Computed values

1. SrCuP (strontium copper phosphide) (#194), Ni_Cu, Ni doping level: 25%: GGA-PBEsol lattice parameter a 4.006 Å, lattice constant c 8.561 Å, average bond length at the dopant site (3 nearest neighbors) 2.313 Å, volumetric strain based on volume per atom -1.098 %
2. Zn3Cd3S5Te (#156): GGA-PBE lattice parameter a 4.100 Å, lattice constant c 20.15 Å
3. B3 MgSe: r²SCAN lattice parameter a 5.939 Å
4. Hf3ZrO8 (I-42m), Bi substituting for Hf (site 1 of 2), 1 in 6: GGA-PBEsol lattice parameter a 5.087 Å, lattice constant c 10.43 Å, average bond length at the dopant site (4 nearest neighbors) 2.196 Å, volumetric strain based on volume per atom 3.478 %
5. MgZrSb2 (R-3m): GGA-PBEsol lattice parameter a 4.039 Å, lattice constant c 21.25 Å, density 5.959 g/cc, mean nearest-neighbour (NN) spacing 2.922 Å, closest atom–atom distance 2.915 Å
6. CdIn2SnO6 (cadmium indium tin oxide) (#164), Hg_In, Hg doping level: 12.5%: r²SCAN+D3(BJ) lattice parameter a 3.561 Å, lattice constant c 12.27 Å, average bond length at the dopant site (5 nearest neighbors) 2.322 Å, volumetric strain based on volume per atom 1.039 %
7. PdSe2 (palladium selenide) (#205), Bi_Se, Bi doping level: 12.5%: rVV10 lattice parameter a 6.409 Å, average bond length at the dopant site (4 nearest neighbors) 2.749 Å, volumetric strain based on volume per atom 3.476 %
8. Ti2CN (#123), O_N, O doping level: 25%: GGA-PBE lattice parameter a 3.037 Å, lattice constant c 4.293 Å, average bond length at the dopant site (6 nearest neighbors) 2.197 Å, volumetric strain based on volume per atom 0.387 %
9. Heusler GaMnCo2 (#225): GGA-PBEsol lattice parameter a 5.629 Å [measured: a = 5.767 Å (Heusler)]
10. NiAl (Cmmm), Pd substituting for Ni, under -2% of biaxial strain in the (110) plane, 25% Pd: GGA-PBE lattice parameter a 4.010 Å, b lattice parameter 4.283 Å, lattice constant c 2.836 Å, average bond length at the dopant site (8 nearest neighbors) 2.512 Å, volumetric strain based on volume per atom 3.505 %
11. CdPbSeTe (#160), As_Se, 1 in every 7 substituted: GGA-PBEsol lattice parameter a 4.264 Å, lattice constant c 20.73 Å, average bond length at the dopant site (6 nearest neighbors) 2.883 Å, volumetric strain based on volume per atom -0.787 %
12. LiGaS2 (lithium gallium sulfide) (#160): GGA-PBE lattice parameter a 3.841 Å, lattice constant c 19.54 Å
13. LaAlO3 (lanthanum aluminum oxide) (#74), Ce_La, Ce doping level: 25%: GGA-PBEsol lattice parameter a 5.331 Å, b lattice parameter 7.527 Å, lattice constant c 5.358 Å, average bond length at the dopant site (12 nearest neighbors) 2.668 Å, volumetric strain based on volume per atom -0.360 %
14. MoTaSTe3 (P3m1), Bi substituting for Te (site 3 of 3), 8.33% Bi: PBE+D3(BJ) lattice parameter a 3.456 Å, lattice constant c 13.31 Å, average bond length at the dopant site (3 nearest neighbors) 2.906 Å, volumetric strain based on volume per atom -0.383 %
15. WSSe (#6), Cl_S (site 4 of 4), Cl doping level: 25%: r²SCAN+D3(BJ) lattice parameter a 5.571 Å, b lattice parameter 3.232 Å, lattice constant c 12.92 Å, average bond length at the dopant site (3 nearest neighbors) 2.552 Å, volumetric strain based on volume per atom 0.593 %
16. cubic SrF2 (#225), Y_Sr, 1 in every 8 substituted: r²SCAN lattice parameter a 5.787 Å, average bond length at the dopant site (8 nearest neighbors) 2.305 Å, volumetric strain based on volume per atom -0.488 %